DFT results

We ran HSE06@PBE on the (0 1 0) surface plane of In2AlAs3 [Imm2, no. 44] (12.6 Å film) and found that its electron affinity is 3.72 eV. When a sheet of GeSSe is calculated with r²SCAN, the ionization energy is 6.08 eV. When Zr incorporated on the Ta sublattice in M'-YTaO4 (1 in 4) is calculated with GGA-PBEsol, the net spin moment of the cell is 0.951 μB and the largest spin moment on one atom is 0.166 μB. We ran PW91 on the (11-20) surface plane of α-GeTe [R3m, no. 160] (8.4 Å film) and found that its electron affinity is 4.13 eV. When GeTe (R3m) is measured, the electron affinity is 4.2 eV (2e+20 carriers per cm³, from Al-Al2O3-GeTe junction, tunnelling). When a neutral Hf monovacancy in m-HfO2 (24-atom cell, Hf-rich) is calculated with GGA-PBE, the defect formation energy is 16.10 eV. When LaMnAs [P4/nmm, no. 129] is calculated with SevenNet-0 (machine-learned potential), the energy of formation is -0.73 eV/atom. When CsSnI3 [Pnma, no. 62] is calculated with PBE0, the calculated band gap is 3.44 eV. We ran PBE+D3(BJ) on a 2D sheet of WMoTe4 [C2/m, no. 12] (1 layer) and found that its calculated band gap is 1.17 eV.